{"compound": "PdTl2F4", "space_group": "C2/m, #12", "method": "r2SCAN shifted to the HSE06 gap", "energy at which direct absorption first reaches 1 per micrometre [eV]": 3.64, "calculated blueshift of the absorption onset from the bandgap [eV]": 0.28, "energy at which direct absorption first reaches 10 per micrometre [eV]": 4.04, "absorption coefficient at 589 nm from direct transitions [per μm]": 0.00, "η_max of an ideal 0.5 μm thick solar cell (direct transitions only) [%]": 0.7}